DFT results

DFT-r2SCAN gives Ga4NbO8 [C2/m] a bulk modulus K of 165 GPa.